First-principles data

We ran optB88-vdW//rev-vdW-DF2 on scission of surface-bound CC(O)O into surface-bound CO2 and a carbon adatom on Ir(100) (remark: the same calculation in rev-vdW-DF2 missed its lab check) and found that its activation barrier relative to the adsorbed reactant is 0.59 eV.
We ran rev-vdW-DF2 on the reaction Ru(PhEt)(chd)* → Ru(cyclo[CH2CHCHCHCHCH])(PhEt)* + H* on Ru(10-15) precovered with 5.9 O per nm² (1.69 nm² cell, PhEt: ethylbenzene, chd: 1,3-cyclohexadiene) (remark: this method missed its lab check on clean surfaces' barriers; a bond is so stretched that an adsorbate may be little more than its pieces; the layer rearranges into a higher form than its reference, and a lower one may exist; the search may have missed a lower arrangement of the layer) and found that its activation barrier relative to the adsorbed reactant is 0.13 eV.
When Si2H6(ads) → SiH3SiH2(ads) + H(ads) on Si-terminated CoSi2(111), iPr-amd-precovered at 1.3 nm⁻² (1.49 nm² cell, iPr-amd: N,N'-diisopropylacetamidinate) is calculated with r2SCAN+rVV10//rev-vdW-DF2 (remark: the same calculation in rev-vdW-DF2 missed its lab check on clean surfaces' barriers), the activation barrier relative to the adsorbed reactant is 0.39 eV, the E_a,rev (from separately adsorbed products) is 1.73 eV and the TS energy vs. gas-phase reactant is 0.08 eV.
We ran optB88-vdW//rev-vdW-DF2 on AlH2(CH3)* → AlH2* + CH3* on D0₂₃ ZrAl3(110) (Al-terminated) (remark: the same calculation in rev-vdW-DF2 missed its lab check; the top lies below the separated reactants or products) and found that its activation barrier relative to the adsorbed reactant is 0.53 eV and its TS energy vs. gas-phase reactant is -1.63 eV.
When loss of the acetylacetonate ligand from Al(acac)Cl2* giving AlCl2* + acac* on Al-terminated NiAl(100) (acac: acetylacetonate) is calculated with r2SCAN+rVV10//rev-vdW-DF2 (remark: the same calculation in rev-vdW-DF2 missed its lab check; an adsorbate has partly split; DFT didn't follow the whole path), the activation barrier relative to the adsorbed reactant is 1.03 eV.
When fluorine transfer to the surface (WF6* → WF5* + F*) on tetragonal WSi2(112) with Si termination and an initial Si adatom density of 14.5 nm⁻² (lateral cell area: 1.24 nm²) is calculated with r2SCAN+rVV10//rev-vdW-DF2 (remark: the same calculation in rev-vdW-DF2 missed its lab check on clean surfaces' barriers; an adsorbed state may be short-lived; the search may have missed a lower arrangement of the layer; the saddle is mainly another motion than the bond's breaking; the top lies below the separated reactants or products), the activation barrier relative to the adsorbed reactant is -0.10 eV.
We ran r2SCAN+rVV10//rev-vdW-DF2 on *SiFCH3 decomposition to *CH3 + *SiF over the Ni/Si-terminated (010) facet of NiSi (lattice constants b < a < c) (remark: the same calculation in rev-vdW-DF2 missed its lab check) and found that its activation barrier relative to the adsorbed reactant is 0.54 eV.
When the reaction H2* → 2 H* on Al-terminated γ-TiAl(110) precovered with 7.3 I per nm² (lateral cell area: 1.37 nm²) is calculated with optB88-vdW//rev-vdW-DF2 (remark: the same calculation in rev-vdW-DF2 missed its lab check on clean surfaces' barriers; the surface itself rearranges; the layer rearranges into a lower form than its reference; an adsorbed state may be short-lived; counts from the reactant's rearranged layer; the search may have missed a lower arrangement of the layer; may include a further rebuilding of the surface; the saddle is mainly another motion than the bond's breaking), the activation barrier relative to the adsorbed reactant is 0.89 eV and the E_a,rev (from separately adsorbed products) is 2.63 eV.
When the reaction Ru(chd)(CO)3* → Ru(chd)(CO)2* + CO* on Al-terminated RuAl(100) precovered with 6.2 CH3 per nm² (1.61 nm² cell, chd: 1,3-cyclohexadiene) is calculated with optB88-vdW//rev-vdW-DF2 (remark: the same calculation in rev-vdW-DF2 missed its lab check on clean surfaces' barriers), the activation barrier relative to the adsorbed reactant is 1.84 eV, the TS energy vs. gas-phase reactant is 0.95 eV and the transition-state energy relative to that on the clean surface, both referenced to the gas phase is 2.00 eV.
We ran RPBE//rev-vdW-DF2 on the reaction MoO2(acac)2* → MoO2(acac)* + acac* on Mo(110) precovered with 9.1 CO per nm² (1.75 nm² cell, acac: acetylacetonate) (remark: DFT didn't follow the whole path; the reactant is unbound in this method, so this means little) and found that its activation barrier relative to the adsorbed reactant is 1.67 eV.
When the TiSi2(111) surface reaction SiHCl3* → SiCl3* + H* (C54 structure, Si-terminated slab, 10.3 at./nm² of preadsorbed Cl) (lateral cell area: 1.36 nm²) is calculated with rev-vdW-DF2 (remark: this method missed its lab check on clean surfaces' barriers; the surface itself rearranges; the layer rearranges into a lower form than its reference; the layer has a lower arrangement that the search missed; the barrier may be too high, as the path starts above the reactants' lowest state; counts from the reactant's rearranged layer; the top may be too high, as its layer is in a higher form than the reactant's; may include a further rebuilding of the surface; a lower path, on which other bonds change too, may exist), the activation barrier relative to the adsorbed reactant is 2.03 eV.
We ran RPBE//rev-vdW-DF2 on the HfSi(210) surface reaction SiHCl2* → SiCl2* + H* (Si-terminated slab, cell edges b < c < a) and found that its activation barrier relative to the adsorbed reactant is 0.50 eV.